DFT results

[r2SCAN+rVV10] tetragonal BaAg2SiTe4(100) surface [I-42m, no. 121]: surface energy per unit area = 0.4 J m-2